DFT results

Compound; System; Method; Remark; d_avg of the bonds involved in the stretching mode [Å]; Cartesian harmonic force constant k coupling the two atoms along their bond [eV/Å²]
H-covered Si(001)-2×1; band of the symmetric B-H stretch of BH2 bonded to two Ge (one mode per cell) at the reacting site after the step BH3(g) + H* → BH2* + H2(g) (at a surface Ge atom next to Ge), 2.4 nm² cell; r²SCAN+rVV10; the product may have lower forms; 1.200; 20.9